Simulation summary

crystal	system	theory	remark	solute segregation energy to the energetically preferred site from a substitutional site in bulk TaN (negative if bound) [eV]
O replacing N at the (10-11) twin boundary in TaN with the WC structure	solute concentration at the boundary of 1 atom/0.90 nm²	RPBE	not checked against measurements	-0.63